compound & space group & system & functional & remark & result \\
\hline
CrMoN2 & No. 164 & P-3m1-ordered, unlike-pair fraction 62% & DFT (PBE) & - & spin polarization around the Fermi energy -0.05 % \\
CoAg2Al & No. 156 & at 5 GPa & DFT (PBEsol) & doubtful & spin polarization around the Fermi energy -32.82 %; largest single-site spin moment (m_max) 0.998 μB \\
CoAgCu6 & P4/mmm & -3% biaxial strain in the (001) plane & DFT (PBE) & - & spin polarization around the Fermi energy -60.28 %; largest single-site spin moment (m_max) 1.383 μB; E_strained − E_unstrained 12.16 meV per atom \\
BaYAgCuO5 & No. 99 & biaxially strained by -0.5% in the (001) plane & SCAN & - & spin polarization around the Fermi energy -30.28 %; largest single-site spin moment (m_max) 0.312 μB \\